First-principles data

Crystal & Space group & Theory & Calculated min. direct gap [eV] \\
\hline
GaCd3SbSe2S & Pmm2, #25 & DFT (r2SCAN) & 0.65 \\